When Mo(N(CH3)2)4* -> Mo(CH3NCH2)(N(CH3)2)3* + H* on Mo(110) with 9.1×10¹⁴ CO cm⁻² preadsorbed (supercell area of 1.75 nm²) is calculated with harmonic transition-state theory on r2SCAN+rVV10//rev-vdW-DF2 (remark: the same calculation in rev-vdW-DF2 missed its lab check on clean surfaces' barriers; may be too fast, as any rise to the separated fragments isn't counted), the log10 of the forward rate constant in s⁻¹ (200 °C) is 10.9, the log10 of the forward rate constant in s⁻¹ (300 °C) is 11.3 and the log10 of the forward rate constant in s⁻¹ (400 °C) is 11.6.
We ran harmonic transition-state theory on rev-vdW-DF2 on NiCl2* + Al* → AlCl* + NiCl* on Al-terminated Ni2Al3(10-11) (remark: this method missed its lab check on barriers; the saddle is only one stage's, and another may be higher; DFT didn't follow the whole path) and found that its log10 of the forward rate constant in s⁻¹ (200 °C, per site at unit coverages) is 4.4, its log10 of the forward rate constant in s⁻¹ (300 °C, per site at unit coverages) is 5.8, its log10 of the forward rate constant in s⁻¹ (400 °C, per site at unit coverages) is 6.8 and its log10 of the backward rate constant in s⁻¹ (300 °C, per site at unit coverages) is 6.2.
We ran harmonic transition-state theory on RPBE//rev-vdW-DF2 on AlBrCl2* dissociation to AlBrCl* + Cl* on the (110) face of Al-terminated D0₂₃ (ZrAl3-type) ZrAl3 and found that its log10 of the forward rate constant in s⁻¹ (200 °C) is 11.7, its log10 of the forward rate constant in s⁻¹ (300 °C) is 11.9, its log10 of the forward rate constant in s⁻¹ (400 °C) is 12.0, its log10 of the backward rate constant in s⁻¹ (300 °C, per site at unit coverages) is 10.4 and its log10 of the reaction probability per collision from the gas (300 °C) is 0.0.
When the reaction Si2Cl6* → 2 SiCl3* on Ni/Si-terminated NiSi(111) precovered with 5.2 Cl per nm² (1.16 nm² cell) is calculated with harmonic transition-state theory on optB88-vdW//rev-vdW-DF2 (remark: the same calculation in rev-vdW-DF2 missed its lab check on clean surfaces' barriers; the search may have missed a lower arrangement of the layer; only an estimate, as no saddle converged; may be too fast, as any rise to the separated fragments isn't counted), the log10 of the forward rate constant in s⁻¹ (200 °C) is -16.8, the log10 of the forward rate constant in s⁻¹ (300 °C) is -11.9, the log10 of the forward rate constant in s⁻¹ (400 °C) is -8.4 and the log10 of the reaction probability per collision from the gas (300 °C, if the layer doesn't block it) is -23.3.
When the reaction Ru(C6H6)* + O* → Ru* + cyclo[CH(O)CHCHCHCHCH]* on Ru(10-11) is calculated with harmonic transition-state theory on rev-vdW-DF2 (remark: this method missed its lab check on barriers; an adsorbate's ring lies on the surface, and has nearly left its metal; the saddle is only one stage's, and another may be higher; DFT didn't follow the whole path), the log10 of the forward rate constant in s⁻¹ (200 °C, per site at unit coverages) is -11.6, the log10 of the forward rate constant in s⁻¹ (300 °C, per site at unit coverages) is -7.2 and the log10 of the forward rate constant in s⁻¹ (400 °C, per site at unit coverages) is -4.1.
When the decomposition of chemisorbed or physisorbed CH3CC to surface-bound CH2CC and H on Hf/N-terminated HfN(100) is calculated with harmonic transition-state theory on rev-vdW-DF2 (remark: this method missed its lab check on barriers), the log10 of the forward rate constant in s⁻¹ (200 °C) is 2.3, the log10 of the forward rate constant in s⁻¹ (300 °C) is 4.0, the log10 of the forward rate constant in s⁻¹ (400 °C) is 5.2 and the log10 of the backward rate constant in s⁻¹ (300 °C, per site at unit coverages) is 2.6.
We ran harmonic transition-state theory on r2SCAN+rVV10//rev-vdW-DF2 on the reaction Si3H8* + Cl* → SiH3SiH2SiH2* + HCl* on Si-terminated MnP-type RhSi(011) (axes b < a < c) precovered with 7.6 Cl per nm² (supercell area of 1.58 nm²) (remark: the same calculation in rev-vdW-DF2 missed its lab check on clean surfaces' barriers; an adsorbed state may be short-lived; the layer rearranges into a higher form than its reference, and a lower one may exist; may be too fast, as any rise to the separated fragments isn't counted) and found that its log10 of the forward rate constant in s⁻¹ (200 °C, per site at unit coverages) is 0.5, its log10 of the forward rate constant in s⁻¹ (300 °C, per site at unit coverages) is 2.2 and its log10 of the forward rate constant in s⁻¹ (400 °C, per site at unit coverages) is 3.5.
When the surface step SiH2OC(CH3)(CHC(CH3)(O))* → acac* + SiH2* on the Co/Si-terminated CoSi2(110) surface (acac: acetylacetonate) is calculated with harmonic transition-state theory on rev-vdW-DF2 (remark: this method missed its lab check on barriers), the log10 of the forward rate constant in s⁻¹ (200 °C) is 4.2, the log10 of the forward rate constant in s⁻¹ (300 °C) is 5.9, the log10 of the forward rate constant in s⁻¹ (400 °C) is 7.1 and the log10 of the backward rate constant in s⁻¹ (300 °C, per site at unit coverages) is 7.6.